DFT results

compound, functional, energy from the start [eV]
"Si: the Si(001) surface with 2 As and 4 H added, structure 243c1c", PBEsol, -1.85